r²SCAN+U+rVV10 run on CsTlFe2Cl8 (C2/m) finished: effective mass of conduction electrons along a direction inclined 13° to the reciprocal lattice vector a* = 36 m₀
r²SCAN+rVV10 run on Li2CdSnBr6 (R3) finished: in-plane (ab) electron effective mass = 1.2 m₀, electron effective mass along c = 0.97 m₀
r²SCAN run on CaCu(AsO4)(OH) (P212121) finished: electron effective mass along c = 4.9 m₀, b-axis electron effective mass = 7.5 m₀, electron effective mass along [100] = 7.8 m₀
r²SCAN run on BaZnV2O7 (P2_1/c) finished: electron m* at 3° relative to the a axis = 2.4 m₀, b-axis electron effective mass = 25 m₀, effective electron mass at 3° to the ab-plane normal = 26 m₀
r²SCAN run on double perovskite Sr2GdRuO6 finished: effective electron mass at 3° to the ab-plane normal = 0.58 m₀, b-axis electron effective mass = 1.1 m₀, electron m* at 3° relative to the a axis = 1.2 m₀
r²SCAN+U run on KMnCrF6 (P-31c) finished: in-plane (ab) electron effective mass = 19 m₀
r²SCAN run on LuO(OH) (P2_1/m) finished: b-axis electron effective mass = 0.38 m₀, effective mass of conduction electrons along a direction inclined 9° to the reciprocal lattice vector a* = 0.46 m₀, electron effective mass me* at 9° from c = 0.49 m₀
r²SCAN+U+rVV10 run on Mg2CoCl6 (P-31m) finished: in-plane (ab) electron effective mass = 18 m₀
r²SCAN run on Nd2(HPO3)3·H2O (P2_1/c) finished: effective mass of conduction electrons along a direction inclined 24° to the reciprocal lattice vector a* = 4.4 m₀, b-axis electron effective mass = 9.8 m₀, electron effective mass at 3° from [10−1] = 47 m₀
r²SCAN+rVV10 run on Fr2AgCl7 (I4/mmm) finished: in-plane (ab) electron effective mass = 0.39 m₀
r²SCAN+rVV10 run on Fr4Ca3Br10 (I4/mmm) finished: in-plane (ab) electron effective mass = 0.36 m₀, electron effective mass along c = 0.53 m₀
r²SCAN+rVV10 run on RbTlIBr (P4/mmm) finished: in-plane (ab) electron effective mass = 0.32 m₀, electron effective mass along c = 0.91 m₀